{"formula": "GdNiGeH2", "sg": "P63/mmc", "xc": "DFT (r2SCAN)", "density [g/cm³]": 8.15, "energy above competing phases [meV/atom]": -21, "cohesive energy [eV/atom]": 4.09, "states at Fermi level [per eV per atom]": 0.27}
{"formula": "Sn2Ge3O8", "sg": "R-3m", "xc": "DFT (r2SCAN)", "density [g/cm³]": 4.75, "cohesive energy [eV/atom]": 4.77}